{"compound": "low-density amorphous structure of InGaZnO4 at 4.75 grams per cubic centimetre", "system": "O atom (bonded to 2 In and 2 Zn at 1.98 to 2.20 Å), pristine structure from quench run 2", "method": "r2SCAN", "remark": "such values missed their lab check; a learned potential made the glass", "nuclear quadrupole coupling constant C_Q of ¹⁷O [MHz]": -2.47, "asymmetry parameter η of the electric field gradient tensor": 0.45}
{"compound": "gas-phase reaction TiCp2Cl2 + H2 → TiCp2HCl + HCl", "method": "transition-state theory on ωB97M-V//PBE0-D3(BJ)", "remark": "not checked against measurements", "log10 k_eff (s⁻¹) per molecule at 100 Pa co-reactant pressure and 200 °C": -11.3, "log10 k_eff (s⁻¹) per molecule at 100 Pa co-reactant pressure and 300 °C": -8.7, "log10 k_eff (s⁻¹) per molecule at 100 Pa co-reactant pressure and 400 °C": -6.8}
{"compound": "isolated slab with 4 metal-atom layers built from bulk P21/c HfO2 in the (-111) orientation", "system": "clean slab", "method": "r²SCAN+rVV10", "remark": "not checked against measurements", "specific surface energy (mean of both faces) [J m⁻²]": 1.50, "energy with respect to the bulk monoclinic (P21/c) phase [meV per cation]": 510.5, "abs. face-to-face vacuum-level offset [eV]": 0.00}
{"compound": "gaseous GeH2(OMe)2", "system": "name: dimethoxygermane", "method": "ωB97M-V//ωB97X-D3(BJ)", "remark": "not checked against measurements; the ion is at best metastable", "adiabatic electron affinity (AEA) [eV]": -0.41, "negative-ion vertical detachment energy [eV]": 1.74}